{"compound": "ordered Cs1.5Na1.5P", "space_group": "R-3m, No. 166", "method": "BLYP", "formation enthalpy [eV atom⁻¹]": -0.35}
{"compound": "Na2MnSnS4", "space_group": "I-4, No. 82", "system": "using the Na2MnSnSe4 cell parameters", "measured": "unstrained NaSn0.5Mn0.5S2 (alloy, trigonal, R-3m): band gap = 0.7 eV", "method": "HSE12", "calculated Eg [eV]": 2.97}